At the rMS-RPBEl level, a neutral gold-on-gallium antisite defect in Mg4Au3Ga (P4/mmm) (periodic cell with 32 atoms) shows a N(E) within ~0.4 eV of EF of 0.269 states/eV per atom.

At the r2SCAN level, a neutral magnesium-on-platinum antisite defect (next to 2 Mg and 10 Pt) in MgPt3 (Cmmm) (periodic cell with 32 atoms) shows a N(E) within ~0.4 eV of EF of 0.582 states/eV per atom.

At the HSE06 level, a gold dopant on a nickel site in La2Ni2Ga (P4/mbm) (on 1 of 12 sublattice sites) shows a N(E) within ~0.4 eV of EF of 0.534 states/eV per atom.

At the LDA level, a hafnium dopant on a uranium site in UReB4 (Cmmm) (on 1 of 4 sublattice sites) shows a N(E) within ~0.4 eV of EF of 0.641 states/eV per atom.

According to r2SCAN+SOC, a neutral C vacancy (site 2 of 4) in MoSi3C4 (P1) (32-atom cell) (remark: doubtful: the cells may differ in a second way, such as a distortion that only some of them made, so their differences needn't come from the stated change) has a N(E) within ~0.4 eV of EF of 0.253 states/eV per atom.

At the HSE06 level, Ca6Pd2Ge (P31m) shows a N(E) within ~0.4 eV of EF of 0.463 states/eV per atom.

At the r2SCAN level, Sc3Hf9Al22Ga2 (P1) (short dopant–dopant distance) shows a N(E) within ~0.4 eV of EF of 0.330 states/eV per atom.

According to GFN1-xTB (tight binding), a lithium dopant on a niobium site in 1T-NbS2 (on 1 of 9 sublattice sites) has a N(E) within ~0.4 eV of EF of 0.827 states/eV per atom.

According to vdW-DF-cx, the MnSb2 (111) surface (Pa-3) (t_film = 3.7 Å) has a N(E) within ~0.4 eV of EF of 0.518 states/eV per atom, a spin polarization P close to the Fermi level of -30.49 % and a maximum site-projected spin moment of 3.271 μ_B.

According to HSE06, O substituting for S in Ni5GeS2 (I4/mmm) (1 in 8) (remark: doubtful: the cells may be in different spin or electronic states, so their differences needn't come from the stated change) has a N(E) within ~0.4 eV of EF of 0.215 states/eV per atom and a total magnetization of the cell of 8.024 μ_B.

According to r2SCAN, a fluorine dopant on an oxygen site (5-fold site) in MgCu2O3 (Pmmn) (x_F = 16.7%) has a N(E) within ~0.4 eV of EF of 0.440 states/eV per atom.

At the r2SCAN level, Pt2Pd13 (P-1) shows a N(E) within ~0.4 eV of EF of 1.673 states/eV per atom.